According to DFT-PBEsol, a 3-atom Mg cluster on bare α-Al2O3(0001) (unreacted with the surface) (remark: the same calculation in r2SCAN+rVV10 missed its lab check) has an energy of the heaped or upright form less the flat-lying form of 0.95 eV.
At the RPBE level, Cu_4 on Ru(0001)-(2×2)-O (0.25 ML, hcp sites) (not reacted with the substrate) (remark: the same calculation in r2SCAN+rVV10 missed its lab check; rests on an intact structure that is metastable against reacting with the surface) shows an energy of the heaped or upright form less the flat-lying form of 0.12 eV.
At the HSE06+D3(BJ)//r2SCAN+rVV10 level, a 2-atom Ag cluster on α-cristobalite SiO2(101) with 4.9 F per nm² (unreacted with the surface) (remark: the same calculation in r2SCAN+rVV10 missed its lab check) shows an energy of the heaped or upright form less the flat-lying form of 0.01 eV.
According to HSE06+D3(BJ)//r2SCAN+rVV10, cluster of 2 Au atoms on freestanding single-layer MoS$_2$ with one S vacancy per 16 top-layer S sites (not reacted with the substrate) (remark: the same calculation in r2SCAN+rVV10 missed its lab check; only one of the forms has an atom in the vacancy) has an energy of the heaped or upright form less the flat-lying form of -2.02 eV.